La2Ni2Ge2C (space group C2/m) / r²SCAN / 5d-projected electron count per La site in the occupied bands 2.1 / 4f-projected electron count per La site in the occupied bands 0.2 / centroid of the occupied La 4f PDOS (E_F = 0) -1.96 eV / 3d-projected electron count per Ni site in the occupied bands 8.7 / centroid of the occupied Ni 3d PDOS (E_F = 0) -2.64 eV / 4s-projected electron count per Ge site in the occupied bands 1.4
Tl2Ag2PtO6 (space group C2/m) / r²SCAN shifted to the HSE06 gap / refractive index extrapolated to infinite wavelength 2.42 / electronic dielectric constant 5.84 / n at 589 nm 2.66 / double refraction at long wavelengths 0.270 / Δn(589 nm) 0.366 / E_onset (direct absorption, α = 1/μm) 2.06 eV
Y8Ge3PTe4 (space group R-3m) / r²SCAN+rVV10 / mean Bader basin volume V_Bader of Y 16.4 Å³ / mean Bader basin volume V_Bader of Ge 35.3 Å³ / mean Bader basin volume V_Bader of P 33.0 Å³ / mean Bader basin volume V_Bader of Te 40.4 Å³
TaMn2 (space group Fd-3m) / r²SCAN (remark: With all its spins parallel, the crystal lies 27 meV per spin above this order in r2SCAN, which is far less than in the model. So its spins don't follow the model, and none of these values can be relied on) / average spin moment m_s per Mn site including the moments it induces 1.76 μB
PtBi5 (space group Cm) / r²SCAN+rVV10 / Fermi-level density of states 0.35 per eV per atom
SrSnGeBr6 (space group P42nm) / r²SCAN+rVV10 / computed minimum direct band gap 2.68 eV / computed band gap in the presence of spin-orbit coupling 2.38 eV
C8H12O3 (space group P-1) / r²SCAN+rVV10 shifted to the HSE06 gap / E_onset (direct absorption, α = 1/μm) 6.70 eV / computed E_onset − E_g 0.01 eV / E_onset (direct absorption, α = 10/μm) 7.64 eV / direct-transition absorption coefficient α(589 nm) 0.00 per μm / ideal solar conversion efficiency of a 0.5 micron thick PV cell without phonon-assisted absorption 0.0 %
Co2Ni6Ir (space group C2/m) / r²SCAN / magnitude of the Co spin magnetic moment with spin-orbit coupling 2.01 μB / magnitude of the Ni spin magnetic moment with spin-orbit coupling 0.82 μB / magnitude of the Ir spin magnetic moment with spin-orbit coupling 0.79 μB / net spin magnetic moment including spin–orbit interaction 9.09 μB per formula unit
Y11Mg9Pd4 (space group Cmmm) / r²SCAN / electric field gradient V_zz at Pd 10.3 ×10²¹ V/m² / Pd quadrupolar asymmetry parameter η_Q 0.49 / magnitude of the Pd quadrupole coupling constant 164 MHz / highest pure quadrupole resonance frequency of palladium 47.1 MHz
ScCu3Zn2 (space group P63/mmc) / r²SCAN / electric field gradient V_zz at Sc -1.40 ×10²¹ V/m² / Sc quadrupolar asymmetry parameter η_Q 0.00 / magnitude of the Sc quadrupole coupling constant 7.47 MHz / highest pure quadrupole resonance frequency of scandium 1.60 MHz / electric field gradient V_zz at Zn 3.83 ×10²¹ V/m² / Zn quadrupolar asymmetry parameter η_Q 0.00
Ni12CuSb3 (space group P4/mmm) / r²SCAN / V/N 12.1 Å^3/atom
RaMnCl5 (space group Cc) / r²SCAN+U+rVV10 / energy offset ΔE to the next same-spin valence band 0.00 eV
Y2Rh4Ge3 (space group Cmce) / r²SCAN / Re ε_r at 633 nm wavelength 3.8 / ε_2 at 633 nm 20
NbVO4 (space group P21/c) / HSE06 / largest absolute integrated magnetization in any V atomic sphere 1.55 μB
HfSn2 (space group Cmcm) / r²SCAN / distance between nearest tin atoms 2.94 Å / first-neighbor distance r(Hf–Sn) 3.00 Å
La8Rh3Ir2 (space group C2/m) / r²SCAN / single-crystal elastic constant C46 -0.3 GPa
ZnFeAs2O7 (space group P21/c) / r²SCAN+U shifted to the HSE06 gap / RI at 589 nm (47° from the c axis) 1.85 / RI at 589 nm (vibration direction 22° from a) 1.89 / index of refraction for b-polarized light (589 nm) 1.90
Mg4RhAg3 (space group P4/mmm) / r²SCAN / imaginary part of the dielectric constant due to interband transitions at 0.5 eV 93 / imaginary part of the dielectric constant due to interband transitions at 0.75 eV 60 / imaginary part of the dielectric constant due to interband transitions at 1 eV 36 / imaginary part of the dielectric constant due to interband transitions at 1.25 eV 24 / imaginary part of the dielectric constant due to interband transitions at 1.5 eV 17 / imaginary part of the dielectric constant due to interband transitions at 2 eV 11
La2Co2Rh3B4 (space group Fmmm) / r²SCAN / K_0 184 GPa
CsBiMgBr6 (space group P312) / r²SCAN+rVV10 / effective hole mass parallel to the ab plane 10 mₑ / c-axis hole mass m_h,c 46 mₑ
YFeSi2 (space group P21/m) / r²SCAN / Y-4d N(E_F) per eV per Y atom 0.37 / Fe-3d N(E_F) per eV per Fe atom 0.64 / Si-3p N(E_F) per eV per Si atom 0.14
Zr2Cr4Al3C3 i-MAX phase / r²SCAN / net magnetic moment μ 0.00 Bohr magnetons per atom
LaCu3Al5 (space group Cmcm) / r²SCAN / plasma energy ħω_p 3.34 eV / rms Fermi velocity ⟨v_F²⟩^(1/2) 6.01 ×10⁵ m/s / ρλ 28.7 ×10⁻¹⁶ Ω m² / minimum unscreened plasma frequency 2.36 eV / ω_p,max 4.68 eV / resistivity scaling figure of merit ρλ for the best axis 15.8 ×10⁻¹⁶ Ω m²
CaCuBi2 (space group P4/nmm) / r²SCAN+rVV10 / R(450 nm) 40 % / R(550 nm) 33 % / R(633 nm) 56 % / R(650 nm) 59 %